Computed values

transition-state theory on r2SCAN+rVV10 gives an isolated Ir adatom on 2 ML of pseudomorphic Ir on Ru(0001) (remark: not checked against measurements; the program warned about an electronic state; the added element's arrangement is assumed) a rate per path of hopping in the easiest direction (25 °C) of 310000 s⁻¹, a rate per path of hopping in the easiest direction (100 °C) of 7.5e+06 s⁻¹, a rate per path of hopping in the easiest direction (250 °C) of 2.9e+08 s⁻¹ and a rate per path of hopping in the easiest direction (400 °C) of 2.2e+09 s⁻¹.
r2SCAN ΔSCF on r2SCAN+rVV10 geometries predicts that a Cl atom (bonded to B, and to W of the surface; one of 3 alike) of intact adsorbed BCl3 on clean W(110) (adsorbed at a surface density of 0.88 × 10¹⁴ per cm²) (remark: its lab check passed, but had no case like this; at best metastable, as a reacted form is lower) has a core-level Cl 2p3/2 binding energy (from the Fermi level, calibrated to one measured line) of 199.70 eV.
r²SCAN gives an In atom (bonded to 5 O; 2.76 Å from the defect) at interstitial H (charge +1; as a hydroxyl; nearest metals In at 2.8 Å, Zn at 2.9 Å, In at 3.0 Å, Zn at 3.0 Å and In at 3.1 Å) in reduced-density amorphous InGaZnO$_{4}$ (ρ = 5.24 g cm⁻³) (remark: such values missed their lab check, which had only other elements; a learned potential made the glass; includes a lasting rearrangement of the glass) a quadrupole coupling C_Q of ¹¹⁵In of 183 MHz and a field-gradient asymmetry η of 0.76.
optB86b-vdW on r2SCAN geometries gives indium diffusion by exchange with a vacancy in TiSi$_{2}$ (Fddd) (on the Si sublattice, in a pair with one Si vacancy, cell setting with a < b < c) (remark: the same calculation in r2SCAN missed its lab check) an activation energy of diffusion at a fixed vacancy concentration of 0.42 eV.
PW6B95-D3(BJ)//ωB97X-D3(BJ) gives the gas-phase abstraction SiHCl3 + H → SiHCl2 + HCl a reaction enthalpy at 298 K of 27.9 kJ/mol.
LDA predicts that layered hexagonal (held flat) AlN with Mg on 4.17% of the cation sites and Hf on 4.17% of the cation sites (stress-free, one quasi-random Al44Mg2Hf2N48 cell) (remark: not checked against measurements) has a lattice constant a of 3.306 Å and a lattice constant c of 4.136 Å.
transition-state theory on rev-vdW-DF2//r2SCAN+rVV10 gives the reaction O-H* + HfCp(NMe2)3 → O-Hf(C5H5)(NMe2)2* + HNMe2 (HfCp(NMe2)3 = (cyclopentadienyl)tris(dimethylamido)hafnium) at a full inhibitor layer of trichloro(propyl)silane (bound by Si(nPr)Cl3 + H* → SiC3H7Cl2* + HCl; 2.5 per nm²), less one molecule per cell, on amorphous HfO$_{2}$ with 6.7×10¹⁴ OH/cm² (1.19 nm² surface unit cell, gas-phase pressure of 10 Pa) (remark: not checked against measurements; a surface atom is drawn up, over an unknown barrier; from a constrained structure, not a true saddle; one patch of a glass that a learned potential made; the top may be a constrained point on the way into the layer; with estimated vibrations) a Arrhenius activation energy of the reaction from the adsorbed state (250 °C) of 1.43 eV, a log10 of the rate constant of the reaction from the adsorbed state in s⁻¹ (250 °C) of -5.7, a log10 of the reverse rate constant in s⁻¹ (250 °C) of 5.7 and a log10 of the reaction probability per collision (250 °C) of -16.5.
r2SCAN+rVV10 gives wurtzite AlN with Zn on 8.33% of the cation sites and Ti on 8.33% of the cation sites ((0001) film at -3% biaxial strain, one quasi-random Al40Zn4Ti4N48 cell) (remark: this method missed its lab check) an electromechanical coupling kt² of 3.0 %.
BEEF-vdW on rescaled rev-vdW-DF2 geometries predicts that subsurface interstitial O under the Si-terminated CoSi2(111) surface (the most weakly bound atom of an adsorbed layer of 4.0 O atoms/nm² (2 per cell), with the others left on the surface, most stable site 2.58 to 5.16 Å deep) (remark: the same calculation in rev-vdW-DF2 missed its lab check on pure metals; the thin clean slab is slightly more stable with its upper planes slid; a whole plane shifted sideways, so it may depend on the slab's size) has an energy relative to O on the surface of 1.51 eV.
r2SCAN+rVV10 predicts that La on Mo's site in free-standing monolayer 2H-MoS2 (remark: such values missed their lab check) has a transition level above valence band (-1/-2) of 1.81 eV, a transition level below conduction band (-1/-2) of -0.04 eV and a transition level relative to the vacuum level (-1/-2) of -4.35 eV.
r2SCAN ΔSCF on r2SCAN+rVV10 geometries predicts that an F atom (bonded to W, and to Mo of the surface; one of 3 alike) of intact adsorbed WF6 on bare Mo(110) (coverage 0.89 per nm²) (remark: its lab check passed, but had no case like this; partly dissociated, with a bond stretched by over 18%; at best metastable, as a reacted form is lower) has a core-level F 1s binding energy (from the Fermi level, calibrated to one measured line) of 684.74 eV.
ωB97M-V/SMD//B3LYP-D4 with no outer waters predicts that the aqueous conversion of [FeCl3(H2O)3] (distorted octahedral, sextet) to [FeCl3(H2O)2] (trigonal bipyramidal, sextet) (equation balanced using liquid H2O) (remark: not checked against measurements) has a standard Gibbs energy change at 25 °C of 9.8 kJ/mol.
HSE06 predicts that an O vacancy near the interface of SiO2 on Si(001) (model 2) (0.2 Å into the amorphous SiO2 from interface 1) (remark: one site in one model; one charge is only metastable; this method missed its lab check) has a transition level above valence band of Si (+2/+1) of -0.23 eV, a transition level above valence band of Si (+2/0) of -1.12 eV and a transition level above valence band of Si (+1/0) of -2.02 eV.
r²SCAN gives the boron-phosphorus pair (BSi–PSi) in α-quartz SiO$_{2}$ (P3$_{2}$21) (charge 0, C1 symmetry, atom: the defect's P, with 4 O as neighbours) a single-atom (Einstein) wavenumber (stiffest axis, with all other atoms held) of 889 cm-1, a single-atom (Einstein) wavenumber (middle axis, with all other atoms held) of 681 cm-1 and a single-atom (Einstein) wavenumber (softest axis, with all other atoms held) of 675 cm-1.
r2SCAN-D4//ωB97X-D3(BJ) gives NbI$_{5}$ + SiH$_{3}$N(CH$_{3}$)$_{2}$ → Nb(N(CH$_{3}$)$_{2}$)I4 + SiH$_{3}$I (ligand exchange, gas phase) (remark: not checked against measurements) a reaction enthalpy at 298 K of -42.8 kJ/mol.
r²SCAN gives N on O's site in amorphous In-Ga-Zn oxide (In:Ga:Zn = 1:1:4) (mean over sites) (remark: a learned potential made the glass; not checked against measurements, and a related check on crystals missed; a single hole may be bound too weakly) a transition level below conduction band (+1/0) of 0.87 eV, a transition level below conduction band (0/-1) of 0.34 eV, a transition level above valence band (+1/0) of 0.33 eV and a transition level above valence band (0/-1) of 0.85 eV.